According to r2SCAN, WScSi (space group Pnma) has an average Bader volume per Sc atom of 10.8 Å^3, an average Bader volume per W atom of 20.1 Å^3 and an average Bader volume per Si atom of 19.6 Å^3.
At the r2SCAN level, Zr4InN3 (space group P6_3/mmc) shows an average Bader volume per In atom of 26.8 Å^3, an average Bader volume per Zr atom of 13.3 Å^3 and an average Bader volume per N atom of 12.6 Å^3.
According to r2SCAN, Sc2AsP (space group P6_3/mmc) has an average Bader volume per Sc atom of 10.8 Å^3, an average Bader volume per As atom of 30.0 Å^3 and an average Bader volume per P atom of 28.1 Å^3.
At the r2SCAN+rVV10 level, PbBOF3 (space group P2_1/c) shows an average Bader volume per Pb atom of 19.8 Å^3, an average Bader volume per B atom of 1.1 Å^3, an average Bader volume per O atom of 12.5 Å^3 and an average Bader volume per F atom of 12.2 Å^3.
At the r2SCAN+rVV10 level, SnSc2Se4 (space group C2/m) shows an average Bader volume per Sc atom of 10.8 Å^3, an average Bader volume per Sn atom of 23.8 Å^3 and an average Bader volume per Se atom of 34.2 Å^3.
According to r2SCAN, ZnNi4Mn (space group C2/m) has an average Bader volume per Mn atom of 10.4 Å^3, an average Bader volume per Ni atom of 11.7 Å^3 and an average Bader volume per Zn atom of 11.0 Å^3.
At the r2SCAN level, Sn3ZnPd4Sr2 (space group P-4m2) shows an average Bader volume per Sr atom of 19.4 Å^3, an average Bader volume per Pd atom of 24.2 Å^3, an average Bader volume per Zn atom of 17.4 Å^3 and an average Bader volume per Sn atom of 24.0 Å^3.
According to r2SCAN, PtNiP (space group P2_1/m) has an average Bader volume per Ni atom of 10.4 Å^3, an average Bader volume per Pt atom of 17.5 Å^3 and an average Bader volume per P atom of 12.7 Å^3.
According to r2SCAN+rVV10, La4SiAsTe2 (space group P2/m) has an average Bader volume per La atom of 24.0 Å^3, an average Bader volume per Si atom of 37.1 Å^3, an average Bader volume per As atom of 36.4 Å^3 and an average Bader volume per Te atom of 42.9 Å^3.
At the r2SCAN level, Fe2ZrHf (space group P4/mmm) shows an average Bader volume per Hf atom of 14.4 Å^3, an average Bader volume per Zr atom of 13.9 Å^3 and an average Bader volume per Fe atom of 17.4 Å^3.
According to r2SCAN, GaScMgS4 (space group Pnma) has an average Bader volume per Mg atom of 6.0 Å^3, an average Bader volume per Sc atom of 10.0 Å^3, an average Bader volume per Ga atom of 12.3 Å^3 and an average Bader volume per S atom of 29.4 Å^3.
According to r2SCAN, Al6Pt4La (space group P-6m2) has an average Bader volume per La atom of 20.8 Å^3, an average Bader volume per Pt atom of 31.4 Å^3 and an average Bader volume per Al atom of 6.8 Å^3.
According to r2SCAN, LaCe2Ge (space group P21/m) has an average Bader volume per La atom of 26.4 Å^3, an average Bader volume per Ce atom of 25.5 Å^3 and an average Bader volume per Ge atom of 32.2 Å^3.
According to r2SCAN, Y2Co5GaB2 (space group P4/mbm) has an average Bader volume per Y atom of 12.8 Å^3, an average Bader volume per Co atom of 12.8 Å^3, an average Bader volume per Ga atom of 15.3 Å^3 and an average Bader volume per B atom of 8.8 Å^3.
At the r2SCAN+rVV10 level, In4I4Br (space group C2/m) shows an average Bader volume per In atom of 28.3 Å^3, an average Bader volume per I atom of 48.8 Å^3 and an average Bader volume per Br atom of 36.5 Å^3.
According to r2SCAN, ZnMgLaGe2 (space group I-4m2) has an average Bader volume per La atom of 23.7 Å^3, an average Bader volume per Mg atom of 6.3 Å^3, an average Bader volume per Zn atom of 18.9 Å^3 and an average Bader volume per Ge atom of 28.1 Å^3.
According to r2SCAN+rVV10, OsRb3Cl8 (space group P6_3mc) has an average Bader volume per Rb atom of 28.0 Å^3, an average Bader volume per Os atom of 13.0 Å^3 and an average Bader volume per Cl atom of 30.9 Å^3.
According to r2SCAN+rVV10, Rb3SbS3 (space group P2_13) has an average Bader volume per Rb atom of 28.8 Å^3, an average Bader volume per Sb atom of 32.3 Å^3 and an average Bader volume per S atom of 38.1 Å^3.
At the r2SCAN level, Sc2SiSb (space group Cmcm) shows an average Bader volume per Sc atom of 12.1 Å^3, an average Bader volume per Si atom of 26.8 Å^3 and an average Bader volume per Sb atom of 35.8 Å^3.
According to r2SCAN+U, CoCu2GdRa2O7 (space group Pmmm) has an average Bader volume per Ra atom of 24.9 Å^3, an average Bader volume per Gd atom of 13.6 Å^3, an average Bader volume per Cu atom of 10.2 Å^3, an average Bader volume per Co atom of 12.2 Å^3 and an average Bader volume per O atom of 12.5 Å^3.
At the r2SCAN+rVV10 level, NaGaGeTe3 (space group Cmcm) shows an average Bader volume per Na atom of 11.0 Å^3, an average Bader volume per Ga atom of 16.9 Å^3, an average Bader volume per Ge atom of 19.5 Å^3 and an average Bader volume per Te atom of 41.8 Å^3.
At the r2SCAN level, Cu2RhCa2 (space group Immm) shows an average Bader volume per Ca atom of 14.4 Å^3, an average Bader volume per Rh atom of 28.9 Å^3 and an average Bader volume per Cu atom of 19.9 Å^3.
At the r2SCAN+rVV10 level, GdTlSiS4 (space group P2_1) shows an average Bader volume per Tl atom of 30.5 Å^3, an average Bader volume per Gd atom of 16.7 Å^3, an average Bader volume per Si atom of 5.3 Å^3 and an average Bader volume per S atom of 29.6 Å^3.
According to r2SCAN, SnCa2S4 (space group Pbam) has an average Bader volume per Ca atom of 13.6 Å^3, an average Bader volume per Sn atom of 15.0 Å^3 and an average Bader volume per S atom of 29.5 Å^3.
According to r2SCAN, AuCo2Y5 (space group I4/mcm) has an average Bader volume per Y atom of 18.9 Å^3, an average Bader volume per Co atom of 26.9 Å^3 and an average Bader volume per Au atom of 42.3 Å^3.
At the r2SCAN+rVV10 level, CN3SO2F3 (space group P2_1/c) shows an average Bader volume per C atom of 3.2 Å^3, an average Bader volume per N atom of 13.9 Å^3, an average Bader volume per S atom of 5.8 Å^3, an average Bader volume per O atom of 18.4 Å^3 and an average Bader volume per F atom of 15.1 Å^3.
At the r2SCAN level, Zn13Au3 (space group Amm2) shows an average Bader volume per Au atom of 20.5 Å^3 and an average Bader volume per Zn atom of 13.4 Å^3.
According to r2SCAN+U, Ba8Mn8O21 (space group Pm) has an average Bader volume per Ba atom of 22.9 Å^3, an average Bader volume per Mn atom of 8.8 Å^3 and an average Bader volume per O atom of 13.0 Å^3.
According to r2SCAN, ZnBa2Ge3 (space group P6_3/mmc) has an average Bader volume per Ba atom of 28.4 Å^3, an average Bader volume per Zn atom of 20.6 Å^3 and an average Bader volume per Ge atom of 29.7 Å^3.
At the r2SCAN level, CuPt5Mn2 (space group I4/mmm) shows an average Bader volume per Mn atom of 9.7 Å^3, an average Bader volume per Pt atom of 17.2 Å^3 and an average Bader volume per Cu atom of 11.1 Å^3.
At the r2SCAN level, NiCoHfMg (space group F-43m) shows an average Bader volume per Mg atom of 5.2 Å^3, an average Bader volume per Hf atom of 14.6 Å^3, an average Bader volume per Co atom of 19.3 Å^3 and an average Bader volume per Ni atom of 19.8 Å^3.
According to r2SCAN+rVV10, SnSc2Tl2Se6 (space group C2/m) has an average Bader volume per Tl atom of 31.3 Å^3, an average Bader volume per Sc atom of 10.8 Å^3, an average Bader volume per Sn atom of 16.6 Å^3 and an average Bader volume per Se atom of 33.2 Å^3.